Simulation summary

DD-PBE0 on HSE06 geometries run on 4H-silicon carbide (P63mc), S incorporated on the C sublattice adjacent to S incorporated on the C sublattice, 4H polytype, charge +1, spin 1/2, on the hexagonal site of C and the quasi-cubic site of C, about Cs symmetry, nucleus: Si with 4 C at 1.88 to 1.89 Å, 2.73 Å from the atom with the most spin, mean of 2 alike (remark: the isotropic part lacks core polarization) finished: Fermi-contact hyperfine coupling a for silicon-29 = -22.2 MHz, ²⁹Si dipolar hyperfine coupling T (A∥ = a_iso + 2T) = -1.40 MHz